Calculated properties

r2SCAN+rVV10 gives monoclinic calcium aluminum niobium oxide CaAlNbO5 (space group C2/c) an energy of formation of -3.3 eV/atom.
vdW-DF3-opt2 gives monoclinic KClO3 an energy of formation of -0.9 eV/atom. Experimentally, it has a formation enthalpy of -93.5 kcal/mol (monoclinic, 298 K).
r²SCAN gives monoclinic gallium aluminum germanide GaAl2Ge3 (space group P2/m) an energy of formation of 0.3 eV/atom.
r²SCAN predicts that cubic Rh-Hg-Sn compound Rh4Hg3Sn (space group Im-3m) has an energy of formation of -0.1 eV/atom.